r²SCAN gives InCu2Se2S [Cc] an elastic tensor component C44 of 18.4 GPa, an elastic tensor component C55 of 19.3 GPa, an elastic tensor component C66 of 26.7 GPa, an elastic tensor component C15 of 9.1 GPa, an elastic tensor component C25 of -9.7 GPa and an elastic tensor component C35 of -1.0 GPa.
r²SCAN predicts that Zn5Ni4Mn [P4/mmm] has a shear modulus G of 57.6 GPa, a Young's modulus of 152 GPa, a negative ratio of transverse to axial strain of 0.32, a crystallographic density Dx of 8.46 g/cm³, a bulk modulus (K) of 139 GPa and a universal anisotropy of 4.4.
r²SCAN predicts that SrCa3La2Sb2O12 [P1] has a 5p-projected electron count per Sb site in the occupied bands of 1.0, a barycentre of the filled part of the Sb 5p band referenced to the valence band edge Ev of -3.81 eV, a 2p-projected electron count per O site in the occupied bands of 5.1 and a barycentre of the filled part of the O 2p band referenced to the valence band edge Ev of -1.52 eV.
r²SCAN+rVV10 predicts that BiBa2 [P4/nmm] has a net spin moment of 0.00 Bohr magnetons per atom.
r²SCAN + SOC predicts that TiSnF6 [Fm-3m] has a magnitude of the valence-band spin splitting of 0.00 meV, a spin-splitting coefficient αVB of 0.00 eV Å, a spin-splitting energy ΔE (CB) of 0.00 meV and a spin-splitting strength α in the conduction band of 0.00 eV Å.
r²SCAN gives IrSrSiN [P4/nmm] a R(450 nm) of 33 %, a R(550 nm) of 34 %, a R(633 nm) of 39 % and a R(650 nm) of 40 %.
r²SCAN gives ZnCN2 [I-42d] a bulk-to-shear modulus ratio of 3.33, a longitudinal wave speed cL of 5.76 km/s, a shear-wave speed cs of 2.67 km/s, a mean sound speed of 3.00 km/s, a characteristic Debye temperature Θ of 380 K and a minimum lattice contribution to the thermal conductivity of 1.1 W/m·K.
r²SCAN predicts that IrMgSr3O6 [R-3c] has an avg. Bader charge (Sr) of 1.58 e, an avg. Bader charge (Mg) of 1.74 e, an avg. Bader charge (Ir) of 1.59 e and an avg. Bader charge (O) of -1.35 e.